formula; symmetry; case; functional; remark; result
MoSiC₂; P3m1; neutral molybdenum-site vacancy (VMo) (site 2 of 2), simulation box of 32 atoms; r2SCAN; -; "mean outward relaxation of the nearest neighbours around the defect 0.027 angstrom; maximum host-atom displacement 0.138 angstrom"
InTe (indium(II) telluride); P6₃/mmc; two-dimensional structure, 1L; PBE+D3(BJ); -; CBM depth below vacuum 3.86 eV
Rb₂NiF₆ (rubidium hexafluoronickelate(IV)); Fm-3m; (110) slab, film 8.9 angstroms in thickness; PBEsol; -; surface energy per unit area 0.19 J/m2
TiTaSi₄; F222; -; AM05; doubtful: it includes the strain energy of another functional's geometry; formation energy per atom -0.68 eV/atom
SnPt₃SSe₇; Pm; neutral platinum-site vacancy (VPt) (next to 2 S and 4 Se), simulation box of 24 atoms; r2SCAN; -; density of states N(E) averaged over approximately EF ± 0.4 eV 0.298 states/eV per atom
RuFe2Ni; P4/mmm; (110) surface, 4.2 Å film; PBE; doubtful: the cells may differ in a second way, such as a distortion that only some of them made, so their differences needn't come from the stated change; total magnetic moment per atom 1.50 Bohr magnetons per atom
WRu; R-3m; (11-20) surface, 5.5 Å film; PBEsol; -; "avg. NN distance rNN 2.591 angstrom; film thickness measured between the outermost atomic centers 3.709 angstrom; minimum interatomic distance 2.576 angstrom"
Si2C3; I-4m2; neutral He interstitial, 50-atom cell, C-rich; SevenNet-l3i5 (machine-learned potential); -; formation enthalpy 3.49 eV
CdHg₃Se₄; P-42m; neutral native cadmium interstitial (Cdᵢ), -0.5% biaxial (001) strain, 32-atom supercell, elemental reference states; PBEsol+D3; doubtful: it includes the strain energy of another functional's geometry; formation enthalpy 1.01 eV
Ge₃N₄ (trigermanium tetranitride); I-43d; substitutional gallium impurity at the germanium site (GaGe), 1/12 substitution; r2SCAN; doubtful: it includes the strain energy of another functional's geometry; ΔE_sub 0.59 eV
tetragonal tungsten silicide; I4/mmm; (001) slab, film 7.8 angstroms in thickness; PBEsol; -; density of states N(E) averaged over approximately EF ± 0.2 eV 0.617 states/eV per atom
wurtzite beryllium monoxide; P6₃mc; (10-10) slab, film 9.3 angstroms in thickness; AM05; -; ionization energy 7.45 eV
HfSeTe; -; substitutional niobium impurity at the hafnium site (NbHf) in a sheet, 25% Nb substitution; SCAN; doubtful; workfunction 4.92 eV
MgZn₃F₈; Immm; neutral fluorine-site vacancy (VF) (site 1 of 3), simulation box of 36 atoms; HSEsol; -; "calculated largest eigenvalue gap in the neighborhood of the Fermi level 4.213 eV; calculated highest occupied to lowest unoccupied eigenvalue gap 1.028 eV; total magnetization of the cell 1 μB; highest spin moment of any atom 0.047 μB"
MnCl₃ (manganic chloride); P3₂12; -; PBE; not the ground state; highest spin moment of any atom 3.620 μB
millerite (nickel sulphide); -; substitutional copper impurity at the nickel site (CuNi), 16.7% Cu substitution; PBEsol; -; "cell parameter a 9.456 angstrom; c-axis lattice parameter 3.133 angstrom; mean dopant–neighbour distance over the 7 closest atoms 2.403 angstrom; lattice volume change on a per-atom basis 2.132 %"